Calculated properties

When NbTe₅ [Cmcm] is calculated with vdW-DF-cx, the average volume per atom is 30 Å³ per atom.

We ran r²SCAN on ScGe₂ [Cmcm] (spin polarisation off) and found that its average volume per atom is 18 Å³ per atom.

When Hg₂GeSiP₄ [I4̄] is calculated with r2SCANh, the magnetic moment per atom is 0.0 μB/atom.

We ran strained cells' stresses (r2SCAN) on wurtz-stannite Ag₂CdGeS₄ (temperature: 600, bands: hse06, carriers: electrons, doping: 19) and found that its AMSET input longitudinal modulus is 80 GPa.

When Bi₂TeS₂ [R3m] (gap: HSE06, wavelength: 589, thickness: 500) is calculated with r2SCAN with spin-orbit coupling, by independent particles and with the shift to HSE06's gap, at long wavelengths, the static refractive index (independent-particle approximation with spin-orbit coupling) is 4.57 and the static-limit birefringence Δn(0) at the independent-particle level (SOC included) is 0.724.

We ran r²SCAN on YNiGa₄ [Cmcm] and found that its ρ(300 K) for 8 nm × 8 nm wire (r2SCAN, SOC-corrected where applicable) is 31.0 μΩ·cm, its Drude relaxation time at 300 K (r2SCAN, with any spin-orbit correction) is 9.7 fs, its phonon-limited resistivity at 77 K from the Ziman formula (r2SCAN, including any spin-orbit correction) is 3.91 μΩ·cm, its plasma frequency (r2SCAN, with any SOC correction) is 4.81 eV, its temperature coefficient of the phonon-limited resistivity at 300 K is 0.354 % per K and its resistivity along the most resistive direction divided by that along the least resistive (r²SCAN, any spin-orbit correction included) is 2.24.

We ran r2SCAN, for the best-conducting or the mean polarisation on Sr₂FeO₄ [I4/mmm] and found that its lowest plasmon energy for the electric field along the most conductive direction or averaged over directions is 1.57 eV.

When the Sc₅HfN₅(201̄) surface [C2/m] is calculated with r²SCAN, the surface formation energy is 1.5 J/m².

We ran r2SCAN+rVV10 on Al₂SbAs [I4̄2d] and found that its BTE-calculated LTC along the a axis at 300 K using r2SCAN is 42.79 W m⁻¹ K⁻¹, its κL along b at 300 K (r2SCAN, phonon BTE) is 42.79 W m⁻¹ K⁻¹, its c-axis phonon thermal conductivity κph at T = 300 K (Boltzmann transport equation, r²SCAN meta-GGA) is 39.61 W m⁻¹ K⁻¹, its κ-weighted median phonon MFP (r2SCAN, BTE, 300 K) is 412.2 nm, its direction-averaged phonon thermal conductivity of the isotopically pure crystal at 300 K from the Boltzmann transport equation with r2SCAN is 42.60 W m⁻¹ K⁻¹ and its 4-phonon to total scattering rate ratio for heat-carrying modes (phonon BTE, r2SCAN, 300 K) is 14.7 %.

We ran Boltzmann equation in r2SCAN on Zn4BeS5 [I-4] (temperature: 300) and found that its κl,avg at T = 300 K (r²SCAN) is 18.0 W m⁻¹ K⁻¹, its worst-direction phonon thermal conductivity kph at 300 K (Boltzmann transport, r2SCAN) is 17.22 W m⁻¹ K⁻¹, its lattice thermal conductivity anisotropy ratio κ_max/κ_min at 300 K (BTE, r2SCAN) is 1.06, its mean phonon Γ/ω at 300 K (r2SCAN BTE) is 0.92 % and its off-diagonal fraction κOD/κL at 300 K (BTE, r2SCAN) is 0.61 %.

When wolframite NiWO₄ is calculated with r2SCAN+DMFT at 600 K with no U on the anions, paramagnetic, at long wavelengths, the long-wavelength index of refraction from dynamical mean-field theory is 2.313.

When HgZnTeSe [R3m] (element: Hg) is calculated with r2SCAN+rVV10, harmonic, the softest optical mode frequency at the Γ point (r2SCAN, negative for an unstable mode) is 27 cm⁻¹, the r2SCAN wavenumber of the highest optical mode at Γ excluding the non-analytical term is 210 cm⁻¹, the ω_min at cell-doubling q-points (r2SCAN, negative if imaginary) is 17 cm⁻¹, the softest unstable phonon frequency calculated with the r2SCAN functional (negative, or 0 if there is none) is 0 cm⁻¹, the highest r2SCAN phonon frequency is 228 cm⁻¹ and the ⟨ωph⟩ (r2SCAN) is 116 cm⁻¹.